Within HSE06, V_O near the SiO2/Si(001) interface (5.9 Å into the amorphous SiO2 from interface 1, total charge 0, reaction: Si-Si + a free H atom → Si• + H-Si, or a bridge of H) (remark: one path at one site in one model; an end point may not be fully relaxed; may include a change elsewhere in the stack; the path dips below its start; not checked against measurements) is found to have a ΔEIS vs. the neutral site and an isolated H atom of 0.06 eV.